{"formula": "Pb₂CdSnTe₄", "sg": "I4/mmm", "xc": "DFT (LDA)", "remark": "doubtful: it includes the strain energy of another functional's geometry", "configurational energy relative to the ordered P4mm structure containing 29% unlike pairs [meV/atom]": -0.052}